First-principles data

GdMgAlO4 (space group Pmc21), H in an interstitial position (H(i)) / DFT (r2SCAN) (remark: may include the filling of a band) / Eb of one added H atom -1.99 eV
AuIn2 (space group Fm-3m), H in an interstitial position (H(i)) / MS2 (remark: in a cell of 12 atoms) / Eb of one added H atom -0.99 eV / effective volume of one added hydrogen atom 6.7 Å3
WZnAl2 (space group I4/mmm), H in an interstitial position (H(i)) / DFT (r2SCAN) / Eb of one added H atom -0.76 eV / effective volume of one added hydrogen atom 2.8 Å3 / H-induced change in net cell magnetic moment (one atom added) 0.00 μB
Os3Ir2ZnSi4 (space group R-3m), interstitial H / DFT (r2SCAN) (remark: in a cell of 30 atoms) / Eb of one added H atom -1.44 eV / effective volume of one added hydrogen atom 5.6 Å3
Na9CaZr24N36 (space group P2), interstitial H / DFT (r2SCAN) / Eb of one added H atom 1.87 eV / effective volume of one added hydrogen atom -0.6 Å3 / H-induced change in net cell magnetic moment (one atom added) 0.00 μB
Nb7MoCo8Sn8 (space group F-43m), H in an interstitial position (H(i)) / DFT (r2SCAN) (remark: in a cell of 24 atoms) / Eb of one added H atom -0.78 eV / effective volume of one added hydrogen atom 3.3 Å3
Li2LuBiTe4 (space group P2/m), H in an interstitial position (H(i)) / r2SCAN+rVV10 / Eb of one added H atom -1.46 eV / effective volume of one added hydrogen atom -0.4 Å3 / H-induced change in net cell magnetic moment (one atom added) 0.00 μB
Sc6Nb2C7 (space group Fm-3m), H in an interstitial position (H(i)) / DFT (r2SCAN) / Eb of one added H atom 1.53 eV / effective volume of one added hydrogen atom -0.7 Å3 / H-induced change in net cell magnetic moment (one atom added) -1.06 μB
Pt3GaGe5 (space group P3m1), H in an interstitial position (H(i)) / DFT (r2SCAN) / Eb of one added H atom -1.00 eV / effective volume of one added hydrogen atom 7.9 Å3 / H-induced change in net cell magnetic moment (one atom added) 0.00 μB
L12 Fe3Ge, H in an interstitial position (H(i)) / DFT (r2SCAN) / Eb of one added H atom -0.12 eV / effective volume of one added hydrogen atom 2.8 Å3 / H-induced change in net cell magnetic moment (one atom added) 0.45 μB / decrease in total magnetic moment on adding one H atom -0.45 μB
NiPd3 (space group P4/nmm), H in an interstitial position (H(i)) / DFT (r2SCAN) / Eb of one added H atom 0.06 eV / effective volume of one added hydrogen atom 3.7 Å3 / H-induced change in net cell magnetic moment (one atom added) -0.91 μB / decrease in total magnetic moment on adding one H atom 0.91 μB
ScTiAl4 (space group F-43m), H in an interstitial position (H(i)) / DFT (r2SCAN) / Eb of one added H atom -0.15 eV / effective volume of one added hydrogen atom 1.7 Å3 / H-induced change in net cell magnetic moment (one atom added) -0.97 μB